Calculated properties

We ran r²SCAN+rVV10 on C12H12ClCuN5O6 in P-1 and found that its mean Bader charge (Cu) is 1.18 e, its mean Bader charge (C) is 0.35 e, its mean Bader charge (O) is -1.12 e, its mean Bader charge (N) is -1.07 e, its mean Bader charge (H) is 0.28 e and its mean Bader charge (Cl) is 3.31 e.
We ran r²SCAN+rVV10 on Bi4SnSr in C2/m and found that its mean Bader charge (Sr) is 1.39 e, its mean Bader charge (Sn) is 0.08 e and its mean Bader charge (Bi) is -0.37 e.
When NbBi3O7 in P-1 is calculated with r2SCAN, the mean Bader charge (Bi) is 1.96 e, the mean Bader charge (Nb) is 2.89 e and the mean Bader charge (O) is -1.25 e.
We ran r2SCAN on Zn3Au2Sc in P6/mmm and found that its mean Bader charge (Sc) is 1.63 e, its mean Bader charge (Au) is -1.02 e and its mean Bader charge (Zn) is 0.13 e.
When Sn2In2KBr7 in Imm2 is calculated with r²SCAN+rVV10, the mean Bader charge (K) is 0.89 e, the mean Bader charge (In) is 0.73 e, the mean Bader charge (Sn) is 1.13 e and the mean Bader charge (Br) is -0.66 e.
We ran r²SCAN+U+rVV10 on KMgCo2Cl8 in P-1 and found that its mean Bader charge (K) is 0.90 e, its mean Bader charge (Mg) is 1.74 e, its mean Bader charge (Co) is 1.29 e and its mean Bader charge (Cl) is -0.65 e.
We ran r²SCAN+rVV10 on C12H9Cl2N3O4 in P-1 and found that its mean Bader charge (C) is 0.54 e, its mean Bader charge (H) is 0.32 e, its mean Bader charge (O) is -1.25 e, its mean Bader charge (N) is -1.32 e and its mean Bader charge (Cl) is -0.21 e.
We ran r²SCAN+rVV10 on CsAt2 in I4/mmm and found that its mean Bader charge (Cs) is 0.80 e and its mean Bader charge (At) is -0.40 e.